First-principles data

WNiRu3 [No. 8] / r2SCAN meta-GGA / formation energy from the elements: 0.05 eV atom⁻¹
CdZnO2 [No. 122] / HSE06 hybrid DFT / calculated largest eigenvalue gap in the neighborhood of the Fermi level: 1.451 eV / calculated energy separation between the highest filled and lowest empty states: 1.451 eV
Bi3NbO7 [No. 20], V_O× (site 3 of 5), relative to the pure elements, supercell of 44 atoms / vdW-DF2 (remark: doubtful: it includes the strain energy of another functional's geometry) / defect formation enthalpy ΔHf: 3.97 eV
NiTi [No. 11] / vdW-DF3-opt2 / density of states N(E) averaged over approximately EF ± 0.4 eV: 0.917 states/eV per atom
SrAu2AgGe(010) slab [No. 44], slab thickness = 9.0 Å / r2SCAN+D3(BJ)-ATM / E_surf: 0.95 J/m2
Ca3Ag2F8(100) slab [No. 10], slab thickness = 13.3 Å / r2SCAN meta-GGA / conduction band minimum below the vacuum level: 3.40 eV
ε-dititanium nitride(110) slab, slab thickness = 6.9 Å / PET-OMAD-S (machine-learned potential) / E_surf: 2.32 J/m2
Sr2Pd4SnSb3 [P-4m2], neutral Sb vacancy (5-fold site), 30-atom cell, from the pure elements / HSE06 hybrid DFT (remark: doubtful: it includes the strain energy of another functional's geometry) / defect formation enthalpy ΔHf: 2.49 eV
PdNi3GeSi3 [R3], neutral Si vacancy, 32-atom cell / DFT (PBEsol) (remark: doubtful: the average over energy may be far from the value at the Fermi level itself, and can even change the other way) / density of states N(E) averaged over approximately EF ± 0.4 eV: 0.395 states/eV per atom
Sc2RuNi [No. 123] / HSE06 hybrid DFT / density of states N(E) averaged over approximately EF ± 0.4 eV: 0.304 states/eV per atom
Hf4C2AsS [No. 187], Si_As, sublattice concentration 1/4 / r2SCAN meta-GGA / density of states N(E) averaged over approximately EF ± 0.4 eV: 0.343 states/eV per atom
Hf2TiS4Se2 [No. 164], Bi_Se, sublattice concentration 1/8 / r2SCAN+D3(BJ) / a-axis length: 3.586 Å / c: 18.05 Å / average bond length at the dopant site (3 nearest neighbors): 3.038 Å / per-atom volume change ΔV/V0: 0.943 %
Ag3SiTe4 [Pmn21], neutral Si vacancy, 32-atom cell / DFT (PBEsol) / density of states N(E) averaged over approximately EF ± 0.4 eV: 0.510 states/eV per atom
MgHgZn3Te5 [No. 8], V_Zn× (site 2 of 3), simulation box of 30 atoms / r2SCAN meta-GGA / average outward relaxation of the first-neighbor shell around the defect: -0.071 Å / largest atomic shift in the host crystal: 0.115 Å
La2Cu4Ge3As [No. 99], Bi_Ge (site 1 of 3), sublattice concentration 1/9 / DFT-LDA (remark: doubtful: it includes the strain energy of another functional's geometry) / substitution energy E_sub: 1.04 eV
Mg4B15Ge [No. 1], short dopant–dopant distance / r2SCAN meta-GGA (remark: doubtful) / pair interaction energy (negative = attractive): -0.943 eV
Sr2NiAgAl4 [No. 6] / DFT (PBEsol) / density of states N(E) averaged over approximately EF ± 0.4 eV: 0.462 states/eV per atom
PdNi3Se6 [No. 146], V_Ni× (site 2 of 3), relative to the pure elements, supercell of 30 atoms / DFT (PBEsol) / defect formation enthalpy ΔHf: 1.21 eV
niobium oxytribromide [No. 113], V_Br× (1-fold site), relative to the pure elements, supercell of 40 atoms / PET-OMat-S+D3(BJ) (machine-learned potential) / defect formation enthalpy ΔHf: 2.04 eV
GaAl2As2Sb [No. 44] / r2SCAN meta-GGA / calculated band-gap energy: 1.37 eV
WPt6Cu [No. 123], Au_Cu, sublattice concentration 1/4 / r2SCAN meta-GGA / substitution energy E_sub: 0.67 eV
Ca3Y3P3TeS2 [No. 8] / DFT (PBEsol) (remark: doubtful) / low-frequency dielectric constant: 20.9
YNi2In [P63/mmc], (10-10) surface, 3.8 Å film / DFT-LDA (remark: doubtful: it includes the strain energy of another functional's geometry) / E_surf: 1.83 J/m2
Ca3Cu2 [P4/mbm], Zn substituting for Cu, 1 in 12 / DFT (PBEsol) / density of states N(E) averaged over approximately EF ± 0.4 eV: 0.676 states/eV per atom
SrScSn(100) slab [No. 129], slab thickness = 11.9 Å / HSE06 hybrid DFT / density of states N(E) averaged over approximately EF ± 0.2 eV: 0.827 states/eV per atom
Ti2NbAl9(001) slab [No. 71], slab thickness = 17.2 Å / HSE12s / WF: 4.44 eV
Ti3Ru(110) slab [No. 225], slab thickness = 4.4 Å / r2SCAN+SOC / net spin moment: 0.72 Bohr magnetons per atom
germania(010) slab [No. 33], slab thickness = 7.2 Å / HSE06 hybrid DFT / conduction band minimum below the vacuum level: 5.02 eV
Hf5NbRh4(110) slab [No. 123], slab thickness = 4.7 Å / r2SCAN meta-GGA / avg. NN distance rNN: 2.637 Å / extent of the slab's atomic coordinates along the surface normal: 2.454 Å / minimum interatomic distance: 2.622 Å
LaY4 [No. 166] / MACE-MPA-0 (machine-learned potential) / VRH shear modulus G: 20.59 GPa / Hill-averaged Young's modulus: 52.50 GPa / C11: 74.30 GPa / C12: 23.79 GPa / C13: 19.02 GPa / C33: 78.16 GPa
KHO [P21/c], (010) surface, 5.9 Å film / r2SCAN+rVV10 / conduction band minimum below the vacuum level: 0.60 eV
In2GaAlO6 [No. 148] / SevenNet-0 (machine-learned potential) / VRH shear modulus G: 73.18 GPa / Hill-averaged Young's modulus: 186.5 GPa / C11: 303.4 GPa / C12: 135.7 GPa / C13: 63.02 GPa / C33: 179.8 GPa